DFT results

* IrNi7Co4 in P-1: r2SCAN mean atomic volume 11 A^3/atom
* Ga2Cu3Ni3 in Pmmm: r2SCAN mean atomic volume 12 A^3/atom